Calculated properties

[B3LYP-D4/C-PCM with 12 explicit outer waters] Bi(C₂H₄NO₂)₂(H₂O)₄⁺ (aq), square antiprismatic, singlet, ligand bound by 2 amine N and 2 carboxyl O; ligand, in any protonation state: glycinate: mean bond length from Bi to the ligand's carboxyl O = 2.361 Å, mean bond length from Bi to the ligand's amine N = 2.494 Å, mean bond length from Bi to water = 2.681 Å, number of hydrogen bonds donated to the outer waters = 7, number of hydrogen bonds accepted from the outer waters = 5